DFT results

Compound  System  Functional  Remark  log10 of the uptake rate on oxidised Mo over that on SiO2 at 150 °C  log10 of the uptake rate on oxidised Mo over that on SiO2 at 250 °C
amorphous MoO3 with 4.1 OH per nm² (a model of molybdenum's native oxide) versus amorphous SiO2 with 4.1 OH per nm²  initial uptake of tricarbonyl(trimethylenemethane)ruthenium after the inhibitor acetic acid (100 Pa; a full layer wherever it stays), precursor at 10 Pa  transition-state theory on r2SCAN+rVV10 (no better than guessing on published processes)  this method missed its lab check on sticking probabilities; first steps on ideal surfaces, not a film's selectivity; one patch of a glass that a learned potential made; the reference surface relaxed to a lower form; the slab has a lower form; this approach missed its lab check on selectivity; uptake on SiO2 may be too high; uptake on oxidised Mo is rough  1.9  1.9